[r2SCAN on HSE06 geometries] hexagonal BN, B on the N site paired with N on the B site, at the measured lattice, charge +1, spin 1/2, about Cs symmetry, nucleus: N with 1 N at 1.34 Å and 2 B at 1.38 to 1.55 Å, part of the defect, 1.34 Å from the atom with the most spin: CQ(¹⁴N) = -3.71 MHz, N↑ − N↓ in the atom's Voronoi cell = 0.283 electrons
[G₀W₀@r2SCAN + r2SCAN relaxation energies] ordered Hf₀.₅Zr₀.₅O₂ (space group P1̄, triclinic), Ti in an interstitial position, an ordered alloy (remark: a lower state may be missing; less sure for a partly filled d or f shell; a charge may not be stable; the carriers may be the host's own; the host's gap may be too narrow; not converged with the cell's size; not checked against measurements): (2−/−) defect level above the top of the valence band = 5.39 eV
[DD-r2SCAN] cubic AsB, As on the B site paired with a Si-for-B substitution, in its lowest form at each charge (remark: the pair may not be bound; not checked against measurements): (0/+) defect level above the top of the valence band = 1.36 eV, pressure coefficient of ε(+1/0) − EV = -10 meV/GPa, pressure coefficient of EC − ε(+1/0) = 4 meV/GPa
[DD-r2SCAN] rhombohedral perovskite AlLaO₃, N-for-O substitution, net spin 2 μB at charge +1 and 1 μB at charge 0 (remark: one charge is never the lowest (negative U); the spin is unsure; the carrier changes its orbital on the way; from an extrapolated curve; such barriers missed their lab check, and real ones can be far lower): classical electron capture barrier at charge +1 from the configuration coordinate diagram = 2.45 eV
[r2SCAN+rVV10] m-Hf₀.₅Zr₀.₅O₂ (001) slab in vacuum (P21/c, 6 cation layers), Hf and Zr in alternate planes, 2×1 cell, bare, doped with 1 Y for Hf and 1 interstitial H per 53 Å² cell, dopants in the middle layers (remark: not checked against measurements): avg. effective CN of Y = 6.5, ⟨d_bond⟩ of Y = 2.260 Å, mean net atomic charge of Y from Bader analysis = 2.23 e, minimum separation d_min between yttrium and hydrogen atoms = 2.61 Å, average change in host bond vectors far from the dopant sites = 0.02 Å
[r2SCAN+rVV10] 16.4 N atoms nm⁻² on initially bare CoSi₂(111) ending in a Si-Co-Si trilayer, reaction NH3(g) → N(surface) + 3/2 H2(g), 1.10 nm² cell (remark: not checked against measurements; a rebuilt layer, which a real surface needn't reach; r2SCAN+rVV10's magnetism here may be an artefact): average ΔE of reaction over the coverage range from zero to the present coverage = -0.39 eV
[HSE06 ΔSCF on r2SCAN+rVV10 geometries] AlN(0001) with 75% OH and 25% H₂O on the top-layer Al sites, O atom (bonded to Mo; accepting 2 H bonds from O; one of 2 alike) of intact adsorbed MoO2Cl2, coverage 1.00 per nm² (remark: its lab check passed, but had no case like this; the slab has an unscreened polarization field; the surface is metastable, as it has a lower form; the slab's own field lowers the top's lines by roughly 0.55 eV against the substrate's; less sure, as electrons probably drifted into a level that the hole pulls down): binding energy Eb of the oxygen 1s level with respect to the vacuum level of the surface without adsorbates (calibrated to one measured line) = 536.40 eV
[RPBE] a single Zn adatom at a B step (with a triangular microfacet) of Pd(111) (remark: the same calculation in r2SCAN+rVV10 missed its lab check on barriers; the slab's magnetism may be an artefact): Ed on the upper terrace (hop mechanism) = 0.108 eV, ledge diffusion barrier, hopping at the foot of the step = 0.245 eV, activation energy for hopping down over the step edge, starting at the upper edge = 0.318 eV, ESB for a descending hop (descent transition state relative to terrace transition state) = 0.224 eV, step-descent barrier by exchange, from the upper step edge = 0.277 eV, Ehrlich–Schwoebel barrier for exchange (step-descent saddle energy minus terrace saddle energy) = 0.183 eV
[ωB97X-D3(BJ)] gaseous MgCp(tBu)⁻, doublet, anion of: (tert-butyl)(cyclopentadienyl)magnesium (remark: the ion is at best metastable): shortest Mg–C bond length (central atom to ligand) = 2.188 Å, max. central atom-ligand distance d(Mg-C) = 2.496 Å, ∠C–Mg–Cp = 124 °
[rev-vdW-DF2] reaction CH3C* → CH3* + C* on Al/Cu-terminated η2-CuAl(001) (axes b < c < a): C···C distance in the TS, breaking bond = 2.17 Å, imaginary frequency of the transition state (magnitude, rigid slab) = 439 cm-1, net atomic Bader charges summed over the adsorbate in the transition state = -2.09 e, ZPVE correction to the forward barrier height = -0.11 eV
[RPBE//rev-vdW-DF2] Ni(C₂H₅)Cl* → NiCl* + C₂H₅* on Al-terminated NiAl(100): energy barrier for the surface reaction from the adsorbed initial state = 0.47 eV
[HSE06 on r2SCAN geometries] amorphous In-Ga-Zn oxide (In:Ga:Zn = 3:2:1), O atom (bonded to 1 In, 1 Ga and 1 Zn; 3.02 Å from the defect) at interstitial H (charge +1; as a hydroxyl; nearest metals Ga at 2.4 Å, Ga at 2.6 Å, Ga at 2.6 Å, In at 2.6 Å and In at 2.9 Å) (remark: such values missed their lab check; a learned potential made the glass): ¹⁷O quadrupole coupling constant (C_Q) = 6.74 MHz
[r2SCAN + T-matrix and Boltzmann transport] zincblende AsIn (space group F4̄3m, cubic), Sn-for-As substitution, charge +1, 2 unpaired electrons, no free-carrier scattering, 1e20 defects/cm³ (remark: this method missed its lab check on dopants that give free carriers; the defect's scattering is probably a little low; leaves out scattering by the defect's spin or reorientation; rough, as its electronic state depends on the k-points; the host's gap nearly or wholly closes in this functional; sensitive to a small gap between the defect's levels): 200 K lattice thermal conductivity = 16.5 W m-1 K-1, 400 K lattice thermal conductivity = 9.43 W m-1 K-1, 600 K lattice thermal conductivity = 6.58 W m-1 K-1
[r²SCAN] anatase O₂Ti, He diffusing interstitially, path: the lowest for long-range travel, charge 0 (remark: not checked against measurements): activation energy for migration under hydrostatic strain, volume change -1.5% = 0.225 eV, activation energy for migration under hydrostatic strain, volume change +1.5% = 0.176 eV, hopping barrier for (001) biaxial strain of -2% = 0.184 eV, hopping barrier for (001) biaxial strain of +2% = 0.273 eV, Em under [100] uniaxial stress at -1% strain (most favourable orientation) = 0.196 eV, Em under [100] uniaxial stress at +1% strain (most favourable orientation) = 0.214 eV
[r2SCAN ΔSCF on r2SCAN+rVV10 geometries] (0001)-oriented β-Si₃N₄ with surface concentrations of 6.0 × 10¹⁴ NH₂/cm² and 6.0 × 10¹⁴ NH/cm², W atom (in a molecule with no bond to the surface; bonded to 4 N) of intact adsorbed W(NtBu)2(NMe2)2, coverage 0.67 per nm² (remark: not checked against measurements; less sure for a transition metal in a compound): core-level W 4f7/2 binding-energy shift (relative to W bonded to 4 N in gaseous W(NtBu)2(NMe2)2) = -0.63 eV, initial-state part of the W 4f7/2 shift (relative to W bonded to 4 N in gaseous W(NtBu)2(NMe2)2) = 0.03 eV, final-state (screening) part of the W 4f7/2 shift (relative to W bonded to 4 N in gaseous W(NtBu)2(NMe2)2) = -0.66 eV
[optB88-vdW//rev-vdW-DF2] SiH₃SiH₂SiH₂/PtSi(011) (b < a < c setting, Si-terminated) with 15.8 Si/nm² preadsorbed, 1.58 nm² cell (remark: the same calculation in rev-vdW-DF2 missed its lab check on clean surfaces; the surface itself rearranges; the layer rearranges into a lower form than its reference; the search may have missed a lower arrangement of the layer): formation energy referenced to gas-phase SiH₄ and H₂ = -1.28 eV, change in adsorption energy relative to the clean surface (positive = weaker binding) = -0.20 eV